Simulation summary

La2PdSn8 (P4/mmm)
functional: DFT-r2SCAN
Pd–Sn nearest-neighbor distance: 2.85 Å
Sn–Sn nearest-neighbor distance: 3.06 Å
La–Sn nearest-neighbor distance: 3.35 Å

Li2Sc2Au2InAl (P-4m2)
functional: DFT-r2SCAN
Au–Al nearest-neighbor distance: 2.75 Å
Sc–Au nearest-neighbor distance: 2.75 Å
Li–Sc nearest-neighbor distance: 2.78 Å
Li–In nearest-neighbor distance: 2.85 Å

Ag4Au7Al (P-3m1)
functional: DFT-r2SCAN
Au–Al nearest-neighbor distance: 2.66 Å
Ag–Au nearest-neighbor distance: 2.88 Å

PdTe (Imm2)
functional: DFT-r2SCAN
Pd–Te nearest-neighbor distance: 2.60 Å